First-principles data

Compound, Space group, Functional, Remark, Result
WSiC2, "R3m, no. 160", LAK, -, density of states within about 0.4 eV of the Fermi energy 0.381 states/eV per atom
FeCo3B4, "Pm, no. 6", r²SCAN+rVV10, doubtful: it includes the strain energy of another functional's geometry, formation enthalpy -0.28 eV/atom